Simulation summary

formula, system, functional, remark, result
interstitial O in amorphous In-Zn oxide (In:Zn = 5:1), "charge -2, as an oxide ion, with O bonded to In at 2.07 Å, In at 2.18 Å, In at 2.21 Å", r2SCAN, a learned potential made the glass, "highest harmonic wavenumber of the defect's atoms, with the host held 521 cm-1; Bader charge of that O -1.29 e"
"In-Ga-Zn oxide (amorphous, 1:3:2 metal atomic ratio)", metal with a share of the trapped electrons at an O vacancy holding one H (charge -1; with two electrons trapped on metals), LAK ΔSCF on r2SCAN geometries, not checked against measurements; a learned potential made the glass; some sites may ionize in a larger cell; some sites aren't minima in HSE06; some sites include a lasting rearrangement of the glass; most sites are probably less stable than at charge +1, scatter (1σ) of the core-level Ga 2p binding-energy shift (over 14 sites where that is Ga) 0.34 eV